Calculated properties

r2SCAN gives Cu4Pr3Si4 (space group No. 71) an energy of formation of -0.7 eV/atom. r2SCAN predicts that Co2GdB2 (space group No. 139) has an energy of formation of -0.5 eV/atom. r2SCAN predicts that SnGa4Sb2Te (space group No. 121) has an energy of formation of -0.2 eV/atom. Measurements on AlCu2 (γ) find a formation enthalpy of -68.9 kJ/mol, or -0.238 eV/atom. r2SCAN gives AlCu2 (space group No. 139) an energy of formation of -0.2 eV/atom. r2SCAN+rVV10 gives SnGa2Te (space group No. 122) an energy of formation of -0.2 eV/atom. PBE0 gives BaHfB2O6 (space group No. 167) an energy of formation of -3.1 eV/atom. r2SCAN gives Zn2InSbO6 (space group R3) an energy of formation of -1.7 eV/atom. rev-vdW-DF2 gives bcc SF6 an energy of formation of -1.8 eV/atom. r2SCAN predicts that ZnSrPF (space group No. 129) has an energy of formation of -2.1 eV/atom. r2SCAN+rVV10 gives CdMg2SeS2 (space group No. 156) an energy of formation of -1.3 eV/atom. HSE06 predicts that TiCa4N4 (space group No. 2) has an energy of formation of -1.2 eV/atom. HSE06 gives AlCdON (space group No. 29) an energy of formation of -1.3 eV/atom. PBEsol predicts that BaSrNbSiO6 (space group F-43m) has an energy of formation of -2.8 eV/atom. r2SCAN gives Ti2HfN2 (space group No. 166) an energy of formation of -1.6 eV/atom. r2SCAN predicts that AlTi3O (space group No. 63) has an energy of formation of -1.4 eV/atom. r2SCAN gives Rh3YSi2 (space group No. 74) an energy of formation of -1.1 eV/atom. r2SCAN+rVV10 gives Lu3PtAl3Ge2 (space group P-62m) an energy of formation of -1.0 eV/atom. r2SCAN gives SnLi2S3 (space group No. 9) an energy of formation of -1.1 eV/atom. r2SCAN gives alpha-LiSiON an energy of formation of -2.0 eV/atom. r2SCAN gives Fe14CrSi (space group No. 65) an energy of formation of 0.0 eV/atom. r2SCAN gives VLiF3 (space group No. 161) an energy of formation of -3.1 eV/atom. r2SCAN gives CoNbB2 (space group No. 62) an energy of formation of -0.6 eV/atom. r2SCAN predicts that thortveitite (Sc2Si2O7) has an energy of formation of -3.4 eV/atom. In experiments on HgTeO3 (phase not stated), the formation enthalpy is -441.62 kJ/mol. r2SCAN predicts that HgTeO3 (space group P-1) has an energy of formation of -0.8 eV/atom. r2SCAN predicts that Al2Ir6B (space group No. 225) has an energy of formation of -0.4 eV/atom. HSE06 predicts that BiAgBaSe3 (space group No. 11) has an energy of formation of -1.0 eV/atom. r2SCAN gives HfY3N4 (space group No. 12) an energy of formation of -2.0 eV/atom. r2SCAN predicts that TiY4N5 (space group No. 139) has an energy of formation of -1.8 eV/atom. r2SCAN predicts that TaHfSrNaO6 (space group No. 7) has an energy of formation of -3.3 eV/atom. r2SCAN predicts that Ga3RuY (space group No. 221) has an energy of formation of -0.6 eV/atom. B3LYP gives Cu3AsSe2S2 (space group No. 5) an energy of formation of -0.3 eV/atom. r2SCAN predicts that Zr6CN2 (space group No. 136) has an energy of formation of -1.2 eV/atom.